Calculated properties

## bare W(110) slab, reaction HfI4 → HfI3* + I* at a full inhibitor layer of pyridine (bound by pyridine → C5H4N* + ½ H2; 4.7 per nm²), less one molecule per cell,, 1.48 nm² surface unit cell, gas-phase pressure of 10 Pa
transition-state theory on optB88-vdW//r²SCAN+rVV10 results
remark: not checked against measurements; from a constrained structure, not a true saddle; the inhibitors move aside, over an unknown barrier; the rate leaves out the wait in a deeper state, so may be far too fast; the top may be a constrained point on the way into the layer; with estimated vibrations
log10(net TOF / s⁻¹) at 150 °C, without competing reactions: 4.0
log10(net TOF / s⁻¹) at 250 °C, without competing reactions: 3.3
log10(net TOF / s⁻¹) at 350 °C, without competing reactions: 0.7

## amorphous SiO2 with 4.1 OH per nm², reaction O-H* + SiMe3(NEt2) → O-SiMe3* + HNEt2 (SiMe3(NEt2) = (diethylamino)trimethylsilane), 1.45 nm² cell, gas at 10 Pa
transition-state theory on r²SCAN+rVV10 results
remark: this method missed its lab check on sticking probabilities; one patch of a glass that a learned potential made; the adsorbed and transition states count from slightly different forms of the surface; the reference surface relaxed to a lower form; the slab has a lower form
log10(net TOF / s⁻¹) at 150 °C, without competing reactions: 2.9
log10(net TOF / s⁻¹) at 250 °C, without competing reactions: 1.8
log10(net TOF / s⁻¹) at 350 °C, without competing reactions: 1.0
log10(net TOF / s⁻¹) at 450 °C, without competing reactions: 0.4

## amorphous Si3N4 with 4.3×10¹⁴ cm⁻² NH2 and 4.3×10¹⁴ cm⁻² NH, reaction N-H* + HfCp(OMe)3 → N-Hf(OMe)3* + CpH (HfCp(OMe)3 = (cyclopentadienyl)trimethoxohafnium), 1.16 nm² surface unit cell, gas-phase pressure of 10 Pa
transition-state theory on HSE06-D3(BJ)//r²SCAN+rVV10 results
remark: r2SCAN+rVV10 missed its lab check on sticking probabilities; its edge-sharing tetrahedra may be unusually reactive; one patch of a glass that a learned potential made; the slab has a lower form; with estimated vibrations
log10(net TOF / s⁻¹) at 150 °C, without competing reactions: -4.1
log10(net TOF / s⁻¹) at 250 °C, without competing reactions: -4.4
log10(net TOF / s⁻¹) at 350 °C, without competing reactions: -4.6
log10(net TOF / s⁻¹) at 450 °C, without competing reactions: -4.7

## bare Ru(0001) slab, reaction HfCp(NMe2)3 → Hf(C5H5)(NMe2)2* + NMe2* (HfCp(NMe2)3 = (cyclopentadienyl)tris(dimethylamido)hafnium) at a full inhibitor layer of bis(dimethylamino)dimethylsilane (bound by SiMe2(NMe2)2 → SiC6H17N2* + ½ H2; 1.9 per nm²), 1.57 nm² surface unit cell, gas-phase pressure of 10 Pa
transition-state theory on r²SCAN+rVV10 results
remark: not checked against measurements; a product has no bond to the surface, and might desorb; an unconfirmed saddle; the inhibitors move aside, over an unknown barrier; the product can fall back, so it assumes a further step that takes 1 s; with estimated vibrations
log10(net TOF / s⁻¹) at 150 °C, without competing reactions: -31.3
log10(net TOF / s⁻¹) at 250 °C, without competing reactions: -27.1
log10(net TOF / s⁻¹) at 350 °C, without competing reactions: -25.8